| compound | space group | theory | hole effective mass in the heaviest direction [m0] | VB1–VB2 splitting at the VBM [eV] | minimum CB to CB+1 separation ΔE_min around the CBM [eV] | minimum energy spacing between the highest and second-highest valence bands near the band edge [eV] | absolute CBM offset between spin channels [eV] | energy separation between the VBM and the opposite-spin valence band edge [eV] |
|---|---|---|---|---|---|---|---|---|
| Cd5Te4Cl2 | P-4m2 | r2SCAN+rVV10 | 21.9 | 0.00 | 1.35 | 0.00 | 0.00 | 0.00 |
| BaGaSbO | Pmc2_1 | r2SCAN | 15.61 | 0.26 | 0.01 | 0.18 | 0.00 | 0.00 |